First-principles data

Ti4AlSi3 [#139]; r2SCAN; near-Fermi-level density of states (DOS, window half-width ≈ 0.4 eV): 0.571 states/eV per atom
Li4MgHg2Ge [R3m], Ag substituting for Hg (8-fold site), 1 in 8; PBEsol; near-Fermi-level density of states (DOS, window half-width ≈ 0.4 eV): 0.247 states/eV per atom
TiVGe4 [#22]; vdW-DF-cx; near-Fermi-level density of states (DOS, window half-width ≈ 0.4 eV): 0.470 states/eV per atom
vanadium disulfide [#164], Sb-on-S substitution, Sb doping level: 25%; r²SCAN+rVV10; near-Fermi-level density of states (DOS, window half-width ≈ 0.4 eV): 0.510 states/eV per atom; degree of spin polarisation around E_F: 33.47 %; net spin magnetic moment per cell: 2.058 Bohr magnetons; maximum site-projected spin moment: 1.260 Bohr magnetons
Sm-type lithium, neutral lattice vacancy (site 2 of 2), 48-atom supercell; rSCAN; near-Fermi-level density of states (DOS, window half-width ≈ 0.4 eV): 0.435 states/eV per atom
Ta3Pb [Pm-3n], Hf substituting for Ta, 1 in 24; PBE (remark: doubtful); near-Fermi-level density of states (DOS, window half-width ≈ 0.4 eV): 0.914 states/eV per atom
triiron silicide [#225], neutral Fe antisite on the Si site, 32-atom supercell; LDA; near-Fermi-level density of states (DOS, window half-width ≈ 0.4 eV): 1.002 states/eV per atom; degree of spin polarisation around E_F: 25.77 %; net spin magnetic moment per cell: 35.1 Bohr magnetons; maximum site-projected spin moment: 2.248 Bohr magnetons
Co2NiSi6 [#71]; r2SCAN; near-Fermi-level density of states (DOS, window half-width ≈ 0.4 eV): 0.220 states/eV per atom
1T-PtSe2 [P-3m1], under +1.6% of biaxial strain in the (0001) plane; GFN1-xTB (tight binding); near-Fermi-level density of states (DOS, window half-width ≈ 0.4 eV): 0.432 states/eV per atom
Hf4ZrC5 [Immm]; PBEsol; near-Fermi-level density of states (DOS, window half-width ≈ 0.4 eV): 0.152 states/eV per atom
HfZrSe2Te2 [#156], neutral H interstitial, 24-atom supercell; PBEsol; near-Fermi-level density of states (DOS, window half-width ≈ 0.4 eV): 0.268 states/eV per atom
CaMn2Te3 [P-3m1], neutral Te vacancy (next to 3 Ca and 3 Mn), 24-atom cell; PBEsol (remark: not the ground state); near-Fermi-level density of states (DOS, window half-width ≈ 0.4 eV): 0.417 states/eV per atom; degree of spin polarisation around E_F: -34.64 %; net spin magnetic moment per cell: 37.34 Bohr magnetons; maximum site-projected spin moment: 4.256 Bohr magnetons
HfIr3 [Pm-3m]; LAK; near-Fermi-level density of states (DOS, window half-width ≈ 0.4 eV): 0.635 states/eV per atom
magnesium [#166]; PBE; near-Fermi-level density of states (DOS, window half-width ≈ 0.4 eV): 0.431 states/eV per atom
Zn2CdSb2P4 [#111], Cu-on-Cd substitution, 1 out of 4; PBE; near-Fermi-level density of states (DOS, window half-width ≈ 0.4 eV): 0.245 states/eV per atom
ordered PtS0.5Se1.5 [#10]; PBE+D3(BJ); near-Fermi-level density of states (DOS, window half-width ≈ 0.4 eV): 0.225 states/eV per atom